First-principles data

ZnMo2O4 (space group Fd-3m)
functional: r2SCAN+U
mean force-constant self-term for Zn: 151 N/m
mean force-constant self-term for Mo: 360 N/m
mean force-constant self-term for O: 212 N/m

monoclinic O8Sr2Zr3 (space group C2/m)
functional: DFT-r2SCAN
mean force-constant self-term for Sr: 122 N/m
mean force-constant self-term for Zr: 367 N/m
mean force-constant self-term for O: 182 N/m

CsCl-type RuTi
functional: DFT-r2SCAN
mean force-constant self-term for Ti: 183 N/m
mean force-constant self-term for Ru: 224 N/m

monoclinic HoLiO2 (space group P21/c)
functional: DFT-r2SCAN
mean force-constant self-term for Li: 72 N/m
mean force-constant self-term for Ho: 278 N/m
mean force-constant self-term for O: 168 N/m

rhombohedral I3RhTe6 (space group R-3c)
functional: r2SCAN+rVV10
mean force-constant self-term for Rh: 210 N/m
mean force-constant self-term for Te: 108 N/m
mean force-constant self-term for I: 43 N/m

orthorhombic zirconium molybdate phosphate (Zr2MoO4(PO4)2) (space group Pbcn)
functional: DFT-r2SCAN
mean force-constant self-term for Zr: 389 N/m
mean force-constant self-term for Mo: 997 N/m
mean force-constant self-term for P: 1009 N/m
mean force-constant self-term for O: 323 N/m

BaMoO3(SeO3) (space group P21/c)
functional: DFT-r2SCAN
mean force-constant self-term for Ba: 68 N/m
mean force-constant self-term for Mo: 798 N/m
mean force-constant self-term for Se: 543 N/m
mean force-constant self-term for O: 241 N/m

aluminogermanate sodalite Al3ClGe3Na4O12
functional: DFT-r2SCAN
mean force-constant self-term for Na: 52 N/m
mean force-constant self-term for Al: 468 N/m
mean force-constant self-term for Ge: 636 N/m
mean force-constant self-term for O: 301 N/m
mean force-constant self-term for Cl: 38 N/m

K2Mn(SeO4)2·2H2O (space group P-1)
functional: r2SCAN+U
mean force-constant self-term for K: 39 N/m
mean force-constant self-term for Mn: 144 N/m
mean force-constant self-term for H: 267 N/m
mean force-constant self-term for Se: 947 N/m
mean force-constant self-term for O: 314 N/m

Mg3V2O8 (space group Cmce)
functional: DFT-r2SCAN
mean force-constant self-term for Mg: 160 N/m
mean force-constant self-term for V: 784 N/m
mean force-constant self-term for O: 254 N/m

rhombohedral F6MoW (space group R-3)
functional: r2SCAN+U
mean force-constant self-term for W: 446 N/m
mean force-constant self-term for Mo: 426 N/m
mean force-constant self-term for F: 137 N/m

monoclinic BiFO2Sr (space group P21/m)
functional: DFT-r2SCAN
mean force-constant self-term for Sr: 119 N/m
mean force-constant self-term for Bi: 277 N/m
mean force-constant self-term for O: 161 N/m
mean force-constant self-term for F: 51 N/m

SrMgH4 (space group Cmc21)
functional: DFT-r2SCAN
mean force-constant self-term for Sr: 89 N/m
mean force-constant self-term for Mg: 126 N/m
mean force-constant self-term for H: 54 N/m

monoclinic sodium hexatitanate (Na2Ti6O13) (space group C2/m)
functional: DFT-r2SCAN
mean force-constant self-term for Na: 21 N/m
mean force-constant self-term for Ti: 390 N/m
mean force-constant self-term for O: 218 N/m

tetragonal CuDyOSe (space group P4/nmm)
functional: DFT-r2SCAN
mean force-constant self-term for Dy: 206 N/m
mean force-constant self-term for Cu: 38 N/m
mean force-constant self-term for O: 198 N/m
mean force-constant self-term for Se: 104 N/m

tetragonal N2Sr6Te3 (space group I4/mmm)
functional: r2SCAN+rVV10
mean force-constant self-term for Sr: 81 N/m
mean force-constant self-term for N: 114 N/m
mean force-constant self-term for Te: 59 N/m